According to DD-r2SCANH with spin-orbit coupling, RbNbSe2 (space group P6_3/mmc) has a calculated energy gap of 1.2 eV.